Simulation summary

* GaNa3I4 [I4/mmm], uniaxially strained by +3% along [110], zero transverse strain: AM05 total energy per atom referenced to zero strain 2.473 meV/atom, tension-positive uniaxial stress 0.728 GPa
* Cu2Ni9Fe [P4/mmm], uniaxial strain ∥ [001]: -1.2%: r2SCAN computed band gap 0.00 eV
* FePd2Rh [I-4m2]: r2SCAN magnetization M 1.20 μB/atom
* NiSr3O [Pm-3m]: vdW-DF2 Poisson's ratio from the Hill-averaged bulk and shear moduli 0.277, isotropic aggregate VP 4.071 km s⁻¹, speed of sound (shear waves, polycrystal) 2.262 km s⁻¹, θD from the mean sound velocity 248.9 K
* yttrium selenide fluoride [C2/m]: r2SCAN+D3(BJ) me* 0.70 m_e
* Cs2SiH6 [Fm-3m]: PBEsol V/N 16.1 A^3/atom
* Pb2AgLiS3 [Cm]: rMS-RPBEl (remark: doubtful: it includes the strain energy of another functional's geometry) E_f -0.47 eV atom⁻¹
* In4Ni2Pt [R-3m]: r2SCAN crystal density 9.501 g cm⁻³, ⟨dNN⟩ 2.627 angstrom, lattice parameter along the a axis 4.157 angstrom, lattice constant c 27.04 angstrom, In-site bond distance averaged over the first neighbor shell 2.861 angstrom
* Al3Ga2PAs4 [Imm2], lattice parameters set to In2Al3PAs4 values: HSE03 computed band gap 1.46 eV
* α-tungsten(VI) chloride: GLLB-SC (remark: doubtful) me* 1.63 m_e
* Al2NaAgTe4 [I-4], lattice parameters set to AgCuAl2Te4 values: HSE06 computed band gap 2.98 eV
* CdGePAs [Pc]: SCAN+rVV10 (remark: doubtful: it includes the strain energy of another functional's geometry) energy difference ΔE with respect to the Cc ordered configuration 1.768 meV/atom